KTl2NdI6 (R3) was studied in r²SCAN+rVV10, where its mean atomic volume equals 46.3 Å³ per atom.
Within r²SCAN+rVV10, BaPb3Cl8 (I4/mmm) is found to have a mean atomic volume of 29.1 Å³ per atom.
Within r²SCAN+U, Li3Tl2NiO6 (C2/m) is found to have a mean atomic volume of 10.8 Å³ per atom.
Within DFT (r2SCAN), PaHTe (P-6m2) is found to have a mean atomic volume of 20.6 Å³ per atom.
TiW (P2_1/m) was studied in DFT (r2SCAN), where its mean atomic volume equals 16.2 Å³ per atom.
Cs2AcPuO6 (Fm-3m) was studied in r²SCAN+U, where its mean atomic volume equals 18.6 Å³ per atom.
Within DFT (r2SCAN), Rh3PdSn4 (Pm) is found to have a mean atomic volume of 18.9 Å³ per atom.
Ag6(TeO6)(O2) (R-3) was studied in DFT (r2SCAN), where its mean atomic volume equals 13.9 Å³ per atom.
Pt5SnSi (P4/mmm) was studied in DFT (r2SCAN), where its mean atomic volume equals 15.9 Å³ per atom.
Within DFT (r2SCAN), V4CNS2 (P-3m1) is found to have a mean atomic volume of 11.5 Å³ per atom.
MgAg6Au (P4/mmm) was studied in DFT (r2SCAN), where its mean atomic volume equals 17.4 Å³ per atom.
La6Ir3Te (P2_1/m) was studied in DFT (r2SCAN), where its mean atomic volume equals 30.9 Å³ per atom.
RhCmO3 (Pnma) was studied in DFT (r2SCAN), where its mean atomic volume equals 12.1 Å³ per atom.
Zr8Co2Ni (C2/m) was studied in DFT (r2SCAN), where its mean atomic volume equals 19.5 Å³ per atom.
Within DFT (r2SCAN), FeIrAl2 (I4/mmm) is found to have a mean atomic volume of 12.8 Å³ per atom.
Ac3GaSi3 (Imm2) was studied in DFT (r2SCAN), where its mean atomic volume equals 27.1 Å³ per atom.